DFT results

At the LAK on r2SCAN geometries level, a Ga atom (bonded to 4 O; 3.96 Å from the defect) at interstitial H (charge -1; as H on metal; nearest metals In at 1.7 Å, Ga at 3.1 Å, Ga at 3.5 Å, Zn at 3.7 Å and Ga at 3.7 Å) in amorphous InGaZnO4 of low density (5.24 g/cm³) (remark: such values missed their lab check; a learned potential made the glass; usually not the lowest form at this charge; the sign means little, as η is near 1) shows a quadrupole interaction constant C_Q of the ⁷¹Ga nucleus of -14.4 MHz.